{"formula": "KNa2NiO2", "sg": "I4/mmm, tetragonal", "case": "temperature: 300", "xc": "Boltzmann equation in PET-OMat, on a structure that the potential relaxed and DFT didn't", "κ_C/(κ_P + κ_C) at 300 K (phonon BTE, ML potential) [%]": 13.00, "four-phonon scattering fraction for heat-carrying phonons at 300 K (BTE, MLIP) [%]": 19.0, "MFP below which phonons contribute 50% of κ_lat at 300 K (ML potential, BTE) [nm]": 4.4, "aa component of the lattice thermal conductivity tensor at 300 K (phonon Boltzmann equation, ML interatomic potential) [W m⁻¹ K⁻¹]": 2.40, "MLIP-BTE κ_l ∥ b at 300 K [W m⁻¹ K⁻¹]": 2.40, "lattice thermal conductivity along the c axis at 300 K (BTE, MLIP) [W m⁻¹ K⁻¹]": 1.56}
{"formula": "Na2TaNbO4", "sg": "P-6m2", "xc": "DFT-HSE06", "calculated direct gap E_g^dir [eV]": 2.18, "calculated band gap including spin-orbit coupling [eV]": 2.02}
{"formula": "LiNiCrF6", "sg": "P42nm, tetragonal", "xc": "r²SCAN+U", "E_f [eV atom⁻¹]": -2.85}
{"formula": "ScTiRu2", "sg": "Fm-3m", "case": "(211) surface", "xc": "DFT-PBEsol", "WF [eV]": 3.82}
{"formula": "V2Te2O7F2", "sg": "P-1", "xc": "r²SCAN+U+rVV10", "density [g/cm^3]": 5.09, "ΔE vs. competing phases [meV atom⁻¹]": 11}
{"formula": "Rb5AlO4", "sg": "P21/c, monoclinic", "case": "temperature: 100", "xc": "DFT-r2SCAN", "max. principal κ_L (100 K, BTE, r2SCAN) [W m⁻¹ K⁻¹]": 1.23, "isotopically pure average lattice thermal conductivity at 100 K (r2SCAN, BTE) [W m⁻¹ K⁻¹]": 1.18, "4ph scattering rate Γ_4ph normalised by the total rate for heat-carrying modes at 100 K (BTE with r2SCAN force constants) [%]": 5.9, "phonon mean-free-path at a normalised accumulated thermal conductivity of 0.5 at 100 K (Peierls–Boltzmann equation, r²SCAN) [nm]": 24.3, "a-axis lattice thermal conductivity at 100 K (r2SCAN, phonon BTE) [W m⁻¹ K⁻¹]": 1.16, "BTE-calculated b-direction phonon thermal conductivity κ_ph at 100 K in r2SCAN [W m⁻¹ K⁻¹]": 1.23}
{"formula": "ScHfPtCuSn2", "sg": "R3m", "case": "temperature: 300", "xc": "Boltzmann equation in PET-MAD, on a structure that the potential relaxed and DFT didn't", "average lattice thermal conductivity at 300 K from the Boltzmann transport equation with a machine-learned potential [W m⁻¹ K⁻¹]": 6.40, "phonon thermal conductivity in the direction of highest conductivity at 300 K from Boltzmann transport calculations with an ML potential [W m⁻¹ K⁻¹]": 7.50, "Boltzmann-transport lattice thermal conductivity κ_l along the poorest-conducting direction at 300 K from a machine-learned force field [W m⁻¹ K⁻¹]": 4.18, "ratio of largest to smallest principal lattice thermal conductivity at 300 K from the phonon Boltzmann equation with a machine-learnt potential": 1.80, "isotopically pure mean κ_L at 300 K (MLIP, BTE) [W m⁻¹ K⁻¹]": 6.47, "average phonon linewidth as a percentage of frequency at 300 K from a BTE calculation with a machine learning potential (MLP) [%]": 0.74}
{"formula": "MgNi", "sg": "P4/mmm", "case": "(101) surface, no spin", "xc": "DFT-r2SCAN", "WF [eV]": 4.09}
{"formula": "Cu4GeO4", "sg": "P42/nmc, tetragonal", "xc": "r²SCAN+U", "average volume per atom [Å^3/atom]": 16.2}
{"formula": "MgGa2Ge2", "sg": "P-3m1, trigonal", "xc": "r²SCAN+rVV10", "total magnetic moment per atom [μ_B/atom]": 0.00}
{"formula": "YCo2In", "sg": "Fm-3m, cubic", "xc": "DFT-r2SCAN", "largest site-resolved magnetic moment [μB]": 1.61, "spontaneous magnetization [T]": 0.00, "absolute DOS spin polarization at E_F [%]": 0.00, "energetic preference for ferromagnetism over the lowest-lying alternative ordering [meV per magnetic atom]": -152}
{"formula": "Mo2CH", "sg": "P-3m1, trigonal", "xc": "DFT-r2SCAN", "E_f [eV atom⁻¹]": 0.04}